Calculated properties

crystal; symmetry; case; theory; result
ordered Hf1.5Zr0.5N; No. 38; -; TPSS; D(E) averaged from about 0.2 eV below to about 0.2 eV above E_F 0.428 states/eV per atom
AuInSn3 intermetallic; No. 9; (100) plane strained biaxially by +1%, remaining dimensions unchanged; PBE; "D(E) averaged from about 0.2 eV below to about 0.2 eV above E_F 0.440 states/eV per atom; half-trace of the in-plane stress tensor (compression negative) 0.971 GPa"
gallium vanadium phosphide (Ga3V3P8); No. 174; -; r²SCAN+rVV10; formation enthalpy -0.1 eV/atom
silver gallium antimonide (Ag6GaSb); No. 25; -; PBEsol; D(E) averaged from about 0.2 eV below to about 0.2 eV above E_F 0.281 states/eV per atom